Simulation summary

Ta₄FeCo intermetallic [I422, No. 97], (100) surface plane, 12.1-Å-thick slab | DFT-HSE06 (remark: doubtful: the k-mesh, or the interpolation on it, may be too coarse) | density of electronic states g(E) within roughly 0.2 eV on either side of the Fermi level 0.720 states/eV per atom
ScRhCuAl intermetallic [F4̄3m, No. 216], (110) surface plane, 13.1-Å-thick slab | DFT-HSE06 | density of electronic states g(E) within roughly 0.2 eV on either side of the Fermi level 0.474 states/eV per atom
Rh₄NiIn₅ intermetallic [P4/mmm, No. 123] | DFT-HSE06 | density of electronic states g(E) within roughly 0.2 eV on either side of the Fermi level 0.292 states/eV per atom
Ta₂Mo₅ intermetallic [R3̄m, No. 166], (101̄1) surface plane, 3.8-Å-thick slab | DFT-r2SCAN | density of electronic states g(E) within roughly 0.2 eV on either side of the Fermi level 1.187 states/eV per atom
yttrium scandium antimonide YScSb [P4/nmm, No. 129], (100) surface plane, 8.6-Å-thick slab | DFT-HSE06 | density of electronic states g(E) within roughly 0.2 eV on either side of the Fermi level 0.827 states/eV per atom
Ce₂Pd₂Pb intermetallic [P4/mbm, No. 127], (100) surface plane, 11.7-Å-thick slab | HSEsol | density of electronic states g(E) within roughly 0.2 eV on either side of the Fermi level 0.914 states/eV per atom
RuSn₂ intermetallic [I4/mcm, No. 140], (100) surface plane, 15.9-Å-thick slab | DFT-r2SCAN | density of electronic states g(E) within roughly 0.2 eV on either side of the Fermi level 0.675 states/eV per atom
Mg2RuIn [P63/mmc] | DFT (LDA) | density of electronic states g(E) within roughly 0.2 eV on either side of the Fermi level 0.542 states/eV per atom
scandium titanium nitride ScTi₂N₂ [Immm, No. 71], (010) surface plane, 6.2-Å-thick slab | DFT-HSE06 | density of electronic states g(E) within roughly 0.2 eV on either side of the Fermi level 0.290 states/eV per atom
ZrVS₂Se₂ [P2/m, No. 10] | r2SCAN+D3(BJ)+SOC | density of electronic states g(E) within roughly 0.2 eV on either side of the Fermi level 0.329 states/eV per atom | largest local spin magnetic moment μ_spin 1.333 Bohr magnetons | highest atom-resolved orbital moment mL in absolute value 0.019 Bohr magnetons
SrAgZn2In [Imm2], (100) surface, 6.5 Å film | DFT-PBEsol | density of electronic states g(E) within roughly 0.2 eV on either side of the Fermi level 0.576 states/eV per atom
Sr₄Cu₂Al₃ intermetallic [C2/m, No. 12] | DFT-HSE06 | density of electronic states g(E) within roughly 0.2 eV on either side of the Fermi level 0.507 states/eV per atom
MgYPd [Pnma], (001) surface, 4.3 Å film | DFT-HSE06 (remark: doubtful) | density of electronic states g(E) within roughly 0.2 eV on either side of the Fermi level 0.395 states/eV per atom
hafnium iron germanide HfFeGe [P4/nmm, No. 129], (001) surface plane, 18.7-Å-thick slab | DFT-PBEsol | density of electronic states g(E) within roughly 0.2 eV on either side of the Fermi level 0.494 states/eV per atom
platinum palladium telluride PtPd₂Te₆, (112̄0)-oriented film, t_film ≈ 10 Å, surface ∥ parent {10-10}_hex, Se replacing the outermost Te | DFT-r2SCAN | density of electronic states g(E) within roughly 0.2 eV on either side of the Fermi level 0.251 states/eV per atom
PdCu [R-3m], (10-10) surface, 9.3 Å film | HISS | density of electronic states g(E) within roughly 0.2 eV on either side of the Fermi level 0.265 states/eV per atom
MgLaRu intermetallic [P6̄2m, No. 189], (101̄0) surface plane, 6.3-Å-thick slab | MGGAC | density of electronic states g(E) within roughly 0.2 eV on either side of the Fermi level 0.600 states/eV per atom
cobalt gallium germanide Co₂GaGe₂ [P3̄m1, No. 164], (0001) surface plane, 9.4-Å-thick slab | DFT-PBEsol | density of electronic states g(E) within roughly 0.2 eV on either side of the Fermi level 0.550 states/eV per atom
Ti₃Ir₂NiIn₂Al(010) surface [Amm2, No. 38], 12.6-Å-thick slab | DFT-r2SCAN | density of electronic states g(E) within roughly 0.2 eV on either side of the Fermi level 0.676 states/eV per atom
TaCo intermetallic [P6₃/mmc, No. 194], (101̄0) surface plane, 8.6-Å-thick slab | DFT-PBEsol | density of electronic states g(E) within roughly 0.2 eV on either side of the Fermi level 1.225 states/eV per atom
Ca₃Mg₄ intermetallic [P6₃/m, No. 176], (101̄0) surface plane, 8.1-Å-thick slab | r2SCAN+D3(BJ) | density of electronic states g(E) within roughly 0.2 eV on either side of the Fermi level 0.820 states/eV per atom
SrCuMnSe3 [Cmcm], (110) surface, 7.5 Å film | DFT-r2SCAN | density of electronic states g(E) within roughly 0.2 eV on either side of the Fermi level 0.316 states/eV per atom | spin polarisation of the electronic states near the Fermi level 98.23 % | largest local spin magnetic moment μ_spin 4.157 Bohr magnetons
TiNb₂Mn₃ intermetallic [P4/mmm, No. 123], (110) surface plane, 6.4-Å-thick slab | DFT-PBEsol | density of electronic states g(E) within roughly 0.2 eV on either side of the Fermi level 1.042 states/eV per atom | spin polarisation of the electronic states near the Fermi level -39.76 % | largest local spin magnetic moment μ_spin 1.819 Bohr magnetons
Sc₄Pt₂CuZn intermetallic, (112̄0)-oriented film, thickness ≈ 9 Å, indexed as {110} in the underlying cubic cell, Ni substituted for the outermost Cu | HSE12s | density of electronic states g(E) within roughly 0.2 eV on either side of the Fermi level 0.622 states/eV per atom
vanadium telluride V₂Te₃ [C2/m, No. 12], two-dimensional structure, 1-layer-thick film | HSE12s | density of electronic states g(E) within roughly 0.2 eV on either side of the Fermi level 0.279 states/eV per atom
HfPd3 [R-3m], (0001) surface, 4.6 Å film | DFT-HSE06 | density of electronic states g(E) within roughly 0.2 eV on either side of the Fermi level 0.447 states/eV per atom
discandium carbide(101̄0) surface [P3̄m1, No. 164], 14.2-Å-thick slab | MS-PBEl | density of electronic states g(E) within roughly 0.2 eV on either side of the Fermi level 0.852 states/eV per atom
RhNi₃Al₄ intermetallic [P4/mmm, No. 123], (110) surface plane, 6.1-Å-thick slab | DFT-PBEsol | density of electronic states g(E) within roughly 0.2 eV on either side of the Fermi level 0.543 states/eV per atom
PtPdTe₃Se [P3m1, No. 156] | MS-B86bl | density of electronic states g(E) within roughly 0.2 eV on either side of the Fermi level 0.485 states/eV per atom
scandium bismuth telluride Sc₃BiTe₂ [I4/mmm, No. 139], (110) surface plane, 11.7-Å-thick slab | DFT (LDA) | density of electronic states g(E) within roughly 0.2 eV on either side of the Fermi level 0.710 states/eV per atom
Ta₃In intermetallic [P4/mmm, No. 123], (110) surface plane, 9.6-Å-thick slab | DFT-PBEsol | density of electronic states g(E) within roughly 0.2 eV on either side of the Fermi level 0.833 states/eV per atom
Ca₄Mg intermetallic [P4̄2₁c, No. 114], (001) surface plane, 15.4-Å-thick slab | WC (remark: doubtful) | density of electronic states g(E) within roughly 0.2 eV on either side of the Fermi level 1.095 states/eV per atom